Calculated properties

compound  case  functional  remark  d_min(Al–N) [Å]  longest Al–N bond [Å]  surface–adsorbate Al–F bond length [Å]
clean AlN(10-10) surface  surface Al atom (bonded to 3 N, and to F of the adsorbate; 0.1 Å below the adsorbate-free surface's top heavy atom) beside intact adsorbed SF6, coverage 1.08 × 10¹⁴ cm⁻²  r2SCAN+rVV10  at best metastable, as a reacted form is lower  1.77  1.85  2.13